DFT results

| crystal | space group | system | theory | remark | result |
|---|---|---|---|---|---|
| trigonal ordered Zn<sub>0.5</sub>Cd<sub>0.5</sub>Te | P3m1, no. 156 | 4/4 SL | GLLB-SC | - | hole mass (harmonic mean over directions) 0.274 m_e |
| AgPt | P4/mmm | 1 + 1 superlattice | PBEsol | doubtful | density of states within about 0.4 eV of the Fermi level 0.690 states/eV per atom |